Calculated properties

| Formula | Space group | Theory | Remark | Formation energy from the elements [eV/atom] |
|---|---|---|---|---|
| SrCaRu2O6 | Imm2 | r2SCAN meta-GGA | doubtful: it includes the strain energy of another functional's geometry | -2.07 |